Computed values

1. SrCoSi2 in I4/mmm, under an applied pressure of 4 GPa: LAK electronic DOS in a window of about ±0.2 eV centered on the Fermi energy 0.399 states/eV per atom
2. CdHgSeTe in R3m, at 3 GPa: r2SCAN (remark: without LO-TO splitting) ω_max(Γ) 174 cm^-1
3. Ca2CrReO6 in Fm-3m: PBE+U (remark: doubtful) computed VBM–CBM gap 0.00 eV
4. Ti2SiGe in Pmmm: LDA lowest optical-branch frequency at the BZ center (negative for an imaginary mode) 92.17 cm^-1
5. Pb4Sn3S5Se2 in R3m, -3% (0001) biaxial strain: PET-MAD-S 1.6 (machine-learned potential) E_strained − E_unstrained 10.27 meV per atom, mean biaxial stress (tension positive) -2.055 GPa
6. YSc5N6 in P2/m: PET-OMAD-S (machine-learned potential) average volume per atom 11.7 A^3/atom
7. Bi2Ga2AlN5 in I-4m2: r2SCAN (remark: doubtful) DOS at the Fermi level 0.075 states/eV per atom
8. YInN2 in R-3m: PBEsol incompressibility 172 GPa
9. zinc-blende GaN, (110) in-plane biaxial strain of +2.4%, no out-of-plane cell relaxation: HSE06@PBE computed Eg (direct) 2.551 eV; vs experiment: unstrained GaN (zincblende, F-43m): band gap 3.3 eV (0 K)
10. Zn2HfGeO6 in R3, at 4 GPa: PBEsol average volume per atom 10.3 A^3/atom
11. Ge5Si9 in Cm, +2.4% [001]/[010] shear strain: HSE06@PBE computed VBM–CBM gap 0.99 eV
12. Cs5RbCl6 in P-3m1: HSE06@PBE computed Eg (direct) 6.331 eV